| formula | system | method | remark | result |
|---|---|---|---|---|
| N on O's site near the interface of SiO2 on Si(001) | 5.5 Å into the amorphous SiO2 from interface 2, at a site bonded to 2 Si | TASK | one site in one model; one charge is only metastable; the same calculation in HSE06 missed its lab check | thermodynamic transition level ε(0/-1) relative to the Si valence band maximum -0.41 eV |
| As-for-Si substitution at the (Si2O)≡Si• dangling-bond site near Al₂O₃ on Si(001) | bottom interface Si(001)/Al₂O₃, no. 2, 0.6 Å on the Si side | HSE06 | one site in one model; one charge is only metastable; this method missed its lab check | thermodynamic transition level ε(0/-1) relative to the Si valence band maximum -0.05 eV |
| O vacancy near the interface in ZrO₂/SiO₂/Si(001) | 1.8 Å into the amorphous ZrO₂ from interface 3, the second SiO₂/ZrO₂ interface, bonded to 3 zirconium atoms | TASK | one site in one model; the glass itself may hold the carrier; a lower structure may be missing; the same calculation in HSE06 missed its lab check | thermodynamic transition level ε(+2/+1) relative to the Si valence band maximum 0.83 eV |
| interstitial O near the Si(001)/Si₂N₂O interface | depth 1.8 Å in Si (interface 2), bonded to 2 Si in charge state 0 and to 2 Si in charge state -2 | HSE06 | one site in one model; a metastable level; this method missed its lab check | thermodynamic transition level ε(-1/-2) relative to the Si valence band maximum 0.66 eV; trap depth below the Si conduction band, -1/-2 transition 0.47 eV; ε(-1/-2) − E_VBM, a-Si₂N₂O 2.45 eV; conduction band minimum of amorphous Si₂N₂O minus the (-1/-2) charge transition level 2.56 eV |
| N vacancy near the Si₃N₄-on-Si(001) interface after F addition to the defect | 3.7 Å deep in a-Si₃N₄, measured from interface 1 | TASK | one site in one model; a metastable level in HSE06; the same calculation in HSE06 missed its lab check | thermodynamic transition level ε(+2/+1) relative to the Si valence band maximum 0.86 eV |
| V_O–2F complex near the Si₄O₅N₂/Si(001) interface | 0.3 Å deep in a-Si₄O₅N₂, measured from interface 1 | TASK | one site in one model; one charge is only metastable; its depth differs with its charge; the same calculation in HSE06 missed its lab check | thermodynamic transition level ε(+2/+1) relative to the Si valence band maximum -0.60 eV; thermodynamic transition level ε(+2/0) relative to the Si valence band maximum -1.08 eV; thermodynamic transition level ε(+1/0) relative to the Si valence band maximum -1.55 eV |
| near-interface Hf_Si in the HfO₂/Si(001) system | 0.4 Å into amorphous HfO₂ from interface 2, the lower Si(001) face against HfO₂, site bonded to 2 O + 2 Si | TASK | one site in one model; includes a wider rearrangement of the stack; the same calculation in HSE06 missed its lab check | thermodynamic transition level ε(+1/0) relative to the Si valence band maximum 0.15 eV |
| a Si vacancy near the interface of pseudomorphic Ge on Si(001) | 4.8 Å into the Si from interface 1, at a site bonded to 4 Si | HSE06 | one site in one model; one charge is only metastable; this method missed its lab check | thermodynamic transition level ε(-1/-2) relative to the Si valence band maximum 0.86 eV; trap depth below the Si conduction band, -1/-2 transition 0.27 eV |
| H interstitial near the interfaces of HfO₂ on SiO₂ on Si(001) | d = 1.3 Å on the amorphous HfO₂ side of interface 3 (second SiO₂/HfO₂ interface), 1-fold O-bonded in the +1 state, 2-fold Hf-bonded in the -1 state | HISS | one site in one model; includes a wider rearrangement of the stack; not converged with the cell's size; the same calculation in HSE06 missed its lab check | thermodynamic transition level ε(+1/-1) relative to the Si valence band maximum 0.54 eV |
| an O vacancy near the interface of Al2O3/SiO2 on Si(001) | 1.4 Å into the amorphous SiO2 from interface 4, the lower (001) face of Si against SiO2, at a site bonded to 2 Si | TASK | one site in one model; one charge is only metastable; the same calculation in HSE06 missed its lab check | thermodynamic transition level ε(+1/0) relative to the Si valence band maximum -1.40 eV; thermodynamic transition level ε(0/-1) relative to the Si valence band maximum 1.66 eV |
| an O vacancy near the interface of Hf0.5Zr0.5O2/SiO2 on Si(001) | 2.7 Å into the amorphous SiO2 from interface 2, the first interface of SiO2 with Hf0.5Zr0.5O2, at a site bonded to 2 Si | HISS | one site in one model; not converged with the cell's size; the same calculation in HSE06 missed its lab check | thermodynamic transition level ε(+2/0) relative to the Si valence band maximum 0.18 eV |